Calculated properties

According to DFT-r2SCAN, (100) cleavage with Si replacing Ti atoms at the fracture plane in cubic titanium(III) nitride (TiN) [Fm-3m, cubic] (areal density of Si 2.79 per nm² (1 every 4 planar primitive cells), neutral cell, cut across a 2.12 Å interlayer gap, mixed Ti/N termination on each face) (remark: not checked against measurements) has a change in relaxed cleavage energy per silicon atom (energy of segregation from the crystal to the cleaved surface, negative means embrittlement) of 0.09 eV, a relative change in relaxed work of separation with respect to the pure crystal of 1.3 % and a relaxed work of separation W_sep (both surfaces combined) of 3.00 J/m².